Simulation summary

r2SCAN gives Cs1 S8 Y5 (C2/m) (biaxially strained by -2.4% in the (001) plane) a unit-cell edge length a of 19.90 Å, a unit-cell edge length b of 3.904 Å, a c-axis length of 9.883 Å, a ρ_calc of 3.713 g/cm3, a ⟨dNN⟩ of 2.736 Å and a minimum first-shell coordination distance d_min of Cs of 3.703 Å.

r2SCAN predicts that Mo8 Nb2 Ta1 (C2/m) (biaxially strained by +2% in the (001) plane) has a unit-cell edge length a of 13.42 Å, a unit-cell edge length b of 4.591 Å, a c-axis length of 6.888 Å, a ρ_calc of 10.36 g/cm3, a ⟨dNN⟩ of 2.690 Å and a minimum first-shell coordination distance d_min of Nb of 2.724 Å.

revPBE0 predicts that ordered Ge₁.₅Si₁.₅N₄ (C2) (constrained to the Sn₃Si₃N₈ lattice) has a calculated band gap Eg of 3.55 eV.

rVV10 gives C₈H₁₀N₁₄O₄ (P1̄) a calculated direct gap Eg,dir of 1.919 eV.

BEEF-vdW predicts that ordered ZnSe₀.₁₂₅Te₀.₈₇₅ (Pmm2) has a harmonic average of the effective mass of holes over crystal directions of 0.215 m₀ and a median optical transition energy of 4.465 eV.

r2SCAN+D3(BJ) gives C₁₈H₈N₄O₂ (C2/m) a calculated direct gap Eg,dir of 1.770 eV.

PBEsol predicts that Al₂Te₃ (aluminium telluride) (I4₁md) (+3.6% [110] uniaxial strain) has a strain energy of 1.694 meV/atom and a tension-positive uniaxial stress of 0.525 GPa.

r2SCAN+D3(BJ) gives 1T-VS2 (P-3m1) (at 1.5 GPa) a unit-cell edge length a of 3.161 Å, a c-axis length of 5.657 Å, a ρ_calc of 3.904 g/cm3, a ⟨dNN⟩ of 2.328 Å, a minimum first-shell coordination distance d_min of S of 2.328 Å and a first-shell S bond distance (max.) of 2.328 Å. In the lab, VS2 (octahedral coordination, P-3m1) at ambient pressure shows a = 3.221, c = 5.755 Å.

PBEsol predicts that Li3 O4 Re1 (Imm2) has a me* of 1.88 m₀.

PET-OMat-S (machine-learned potential) gives Ag1 Cu5 Ni2 (Pmm2) a cell volume per atom of 12.2 Å³/atom.

WC predicts that cubic perovskite sodium niobium oxide has a lowest q = 0 optical phonon frequency ν_opt (minus sign if imaginary) of -167.7 cm⁻¹.

PET-OMat-S (machine-learned potential) predicts that Co2 N1 Pd1 V1 (P4/mmm) has a cell volume per atom of 11.3 Å³/atom.

MACE-MPA-0 (machine-learned potential) gives MoCoPt6 (P4/mmm) (remark: not the ground state) an elastic Debye temperature θD of 314.7 K.

LDA predicts that In2 Mg2 S3 Te2 (P3̄m1) has a calculated direct gap Eg,dir of 1.273 eV.

DSH predicts that 1T-platinum(IV) sulfide (biaxially strained by +2% in the (101̄0) plane) has a calculated band gap Eg of 1.22 eV. Experimentally, unstrained PtS2 (P-3m1) has a band gap of 0.95 eV (layer-type structure).

PBEsol gives thortveitite-type manganese(II) pyroarsenate (magnetic moments reversed on every other (001) plane) a magnetization M of 0.00 Bohr magnetons per atom.

HSE06 predicts that AgGaS₂ (AGS) (P3m1) (-1.5% [112̄0] uniaxial strain) (remark: doubtful: the cells may differ in a second way, such as a distortion that only some of them made, so their differences needn't come from the stated change) has a me* of 0.16 m₀.

r2SCAN+SOC predicts that Co2 W1 (C2/m) has a density of states N(E) averaged over approximately EF ± 0.2 eV of 1.012 states/eV per atom.

PBEsol gives Al1 As2 In5 P4 (P1) (biaxially strained by +1% in the (010) plane) a harmonic average of the effective mass of holes over crystal directions of 0.138 m₀, a strain energy of 1.473 meV/atom and a mean in-plane normal stress in the tension-positive convention of 1.070 GPa.

LDA gives Bi2 O5 Sn1 (Cmc2₁) a calculated direct gap Eg,dir of 1.854 eV.

BEEF-vdW predicts that C1 Ge5 Si4 (Imm2) has a density of states N(E) averaged over approximately EF ± 0.2 eV of 0.050 states/eV per atom.

HSE06 predicts that Ga2 Mn7 O6 (C2/m) has an E_form of -1.32 eV/atom.

MACE-MPA-0+D3(BJ) (machine-learned potential) gives Pb4GaTaO8 (Cmmm) (at 2 GPa) a cell volume per atom of 14.4 Å³/atom.

PBEsol gives Cl6 Mn2 Pb1 (P3̄1m) a highest spin moment of any atom of 4.400 μB.